Calculated properties

When R3̄ CaPtF₆ (011̄2)/C2/m MnPS₃ (001) is calculated with r²SCAN+rVV10 with HSE06 band edges, the barrier height for holes going from the film to the substrate is -2.63 eV and the barrier height for electrons going from the substrate to the film is -0.971 eV.
When Fd3̄m Si (110)/Pnma YScO₃ (100) is calculated with r²SCAN+rVV10 with HSE06 band edges, the barrier height for holes going from the film to the substrate is 4.31 eV and the barrier height for electrons going from the substrate to the film is -0.874 eV.
When the 2D heterostructure CH/HfNBr is calculated with r²SCAN+rVV10 with HSE06 band edges (remark: unreliable, as it has next to no gap; this method failed a lab check: barrier for holes), the barrier height for holes going from the bottom layer to the top layer is -1.79 eV.
We ran r²SCAN+rVV10 with HSE06 band edges on P4/nmm PrOBr (001)/Fd3̄m Ge (100) (remark: 4f levels left out) and found that its barrier height for holes going from the film to the substrate is -2.36 eV and its barrier height for electrons going from the substrate to the film is 2.35 eV.
When Hf₂Mn₃Ni (space group No. 166) is calculated with DFT (r2SCAN), the largest atomic magnetic moment is 3.13 μ_B, the net magnetization is 0.97 T, the absolute spin polarisation at the Fermi level is 7 % and the energy change from FM to the most stable non-FM ordering is 14 meV per magnetic atom.
We ran r²SCAN+rVV10 on the Im3̄m Cr (100)/Im3̄m Ta (100) interface and found that its work of separation is 3.39 J/m^2, its minimum interfacial distance is 2.40 Å and its contact potential V_c is -0.134 eV.
We ran r²SCAN+rVV10 on the I4/mcm BaTe₂ (100)/P6₃/mmc MoTe₂ (0001) interface and found that its work of separation is 0.308 J/m^2, its minimum interfacial distance is 3.19 Å and its interface dipole potential is 0.129 eV.
When the P6₃/mmc Ru (0001)/R3̄c FeBO₃ (0001) contact is calculated with r²SCAN+rVV10 with HSE06 band edges (remark: this method failed a lab check: a barrier's change between two metals on one substrate), the electron barrier height is 1.00 eV and the hole barrier height is 2.73 eV.
We ran r²SCAN+rVV10 on the Pm3̄m BaSnO₃ (100)/R3̄m Ba₃P₂O₈ (0001) interface and found that its work of separation is 0.650 J/m^2, its minimum interfacial distance is 2.15 Å and its interface dipole potential is 1.72 eV.
We ran r²SCAN+rVV10 with HSE06 band edges on P3₁21 GeO₂ (101̄0)/I4̄2m Zr₃GeO₈ (101) and found that its barrier height for holes going from the film to the substrate is -0.597 eV and its barrier height for electrons going from the substrate to the film is -0.880 eV.
We ran DFT (r2SCAN) on the a-ZrO₂/Re₃Pb interface (remark: a learned potential made the glass; this method failed a lab check: effective work function on HfO₂) and found that its effective work function of the metal on the dielectric is 4.45 eV.
When the Pnma GeSe (100)/R3̄m B (101̄1) interface is calculated with r²SCAN+rVV10, the minimum interfacial distance is 2.05 Å and the interface dipole potential is -1.26 eV.